DFT results

Nb₄Ru₂NiAl₉ [P4mm, no. 99] by vdW-DF-C09 -> DOS near E_F (about ±0.4 eV) 0.686 states/eV per atom
Y₆FeBi₂ [P6̄2m, no. 189] by PBEsol -> calculated band gap 0.00 eV
BaNb₃O₈ [P2₁/m, no. 11], on the lattice of BaV3O8 by PBEsol -> mean NN distance 1.883 Å, mean first-shell distance at the Nb site 1.846 Å
Li2O [Pnma] by r2SCAN -> median optical transition energy 10.55 eV